Simulation summary

PBEsol gives Cu substituting for Ni (next to 4 Fe, 4 Mn and 4 Ni) in Mn2Fe3Ni3 in P4mm (1 in 12) (remark: doubtful) a density of electronic states g(E) within roughly 0.4 eV on either side of the Fermi level of 1.033 states/eV per atom, a spin polarisation of the electronic states near the Fermi level of 33.96 %, a net spin magnetisation per cell of 5.562 μ_B and a maximum atom-resolved spin moment of 2.822 μ_B.

r²SCAN predicts that a Ge substitutional on Si (GeSi) (site 4 of 4) in Hf₂PdNiSi₄ in Pm, No. 6 (sublattice concentration 1/16) has a substitutional energy of 0.11 eV.

SCAN+rVV10 gives Ba₃Cu₄P₄ in P3̄m1, No. 164 a density of electronic states g(E) within roughly 0.4 eV on either side of the Fermi level of 0.402 states/eV per atom.

r²SCAN predicts that Ni₂GaGe₂(100) in Pmmn, No. 59 (t_film = 8.0 Å) has a density of electronic states g(E) within roughly 0.2 eV on either side of the Fermi level of 0.372 states/eV per atom.

rMS-RPBEl gives a Na substitutional on Ta (NaTa) (13-fold site) in Ta₂Se in P4/nmm, No. 129 (sublattice concentration 1/16) a density of electronic states g(E) within roughly 0.4 eV on either side of the Fermi level of 0.453 states/eV per atom.

r²SCAN+D3(BJ) predicts that a neutral Ta-on-Pt antisite (next to 3 S and 3 Se) in TaPt2S2Se4 in P3m1 (36-atom cell) has a mean outward NN displacement Δr around the defect of 0.072 Å and a largest displacement of a host atom of 0.102 Å.

HSE06 predicts that Sr₂MoW₃S₁₂ in C2, No. 5 has a calculated E_gap of 1.23 eV.

r²SCAN+D3(BJ) gives a neutral Nb-on-Mo antisite (site 2 of 2) in a sheet of NbMo2Se6 (27-atom cell, from the pure elements) (remark: doubtful: it includes the strain energy of another functional's geometry) a defect formation energy of -0.58 eV.

HSE06 gives Pb substituting for As in a sheet of AsP3 (1 in 12) (remark: doubtful) an ionization potential (IP) of 5.67 eV.

r²SCAN gives Zr substituting for Hf (4-fold site) in Hf6PdAs2 in P31m (1 in 18) a density of electronic states g(E) within roughly 0.4 eV on either side of the Fermi level of 0.563 states/eV per atom.

Experiment gives Li2ZnSnSe4 (Pc) a band gap of 1.87 eV (monoclinic). SCAN+rVV10 predicts that Li₂ZnSnSe₄ in Pc, No. 7 has a calculated largest energy gap near the Fermi level of 2.002 eV and a calculated HOMO-LUMO gap of 2.002 eV.

r²SCAN gives the (110) surface of Sr2RuH6 in Fm-3m (8.0 Å film) a surface energy γ of 0.81 J/m2.

r²SCAN predicts that a neutral native Na interstitial (Naᵢ) in CsRbNa₂Se₂ in P4mm, No. 99 (24-atom host supercell, chemical potentials taken from the elemental phases) has a defect formation energy of 2.10 eV.

MACE-MPA-0 (machine-learned potential) gives Mg₂GaAl₂InO₈ in Cm, No. 8 an average volume per atom of 10.8 Å³/atom.

LAK gives a Pb substitutional on Ga (PbGa) in BaSr₂GaO₄F in I4/mcm, No. 140 (sublattice concentration 1/4) a net spin magnetisation per cell of 1 μ_B and a maximum atom-resolved spin moment of 0.178 μ_B.

r²SCAN predicts that a Ni substitutional on Pt (NiPt) in PtB in R3̄m, No. 166 (sublattice concentration 1/14) has a substitutional energy of 0.28 eV.

PBEsol gives ordered HfAs₀.₅P₀.₅ in P6₃/mmc, No. 194 a lowest optical phonon frequency at Γ (imaginary shown as negative) of 82.96 cm^-1.

r²SCAN+rVV10 gives a Mn substitutional on Ni (MnNi) in Ti₂Ni₂Zn₃ in R3̄m, No. 166 (sublattice concentration 1/8) a substitutional energy of 1.52 eV.

HSE06 gives orthorhombic Bi₂SiO₅ in Cmc2₁, No. 36 a calculated E_gap of 4.02 eV.

r²SCAN+rVV10 gives neutral interstitial B (Bᵢ) in SrMg₆Al₂ in P4/mmm, No. 123 (72-atom simulation cell) a density of electronic states g(E) within roughly 0.4 eV on either side of the Fermi level of 0.391 states/eV per atom.

mBEEF predicts that RbKCd₂As₂(112̄0) in P3̄m1, No. 164 (t_film = 11.3 Å) has an electron affinity χ of 3.31 eV.

r²SCAN predicts that an In substitutional on Ga (InGa) in MnCu₂Ga in P4/mmm, No. 123 (sublattice concentration 1/8) has a density of electronic states g(E) within roughly 0.4 eV on either side of the Fermi level of 0.377 states/eV per atom, a spin polarisation of the electronic states near the Fermi level of -0.20 %, a net spin magnetisation per cell of 0.139 μ_B and a maximum atom-resolved spin moment of 3.701 μ_B.

MACE-MPA-0 (machine-learned potential) gives a C substitutional on S (CS) in Hf₂S in P6₃/mmc, No. 194 (sublattice concentration 1/8) a substitutional energy of 2.56 eV.

SevenNet-0 (machine-learned potential) predicts that Ba₂LaO₃(010) in Immm, No. 71 (t_film = 10.6 Å) has a surface energy γ of -0.01 J/m2.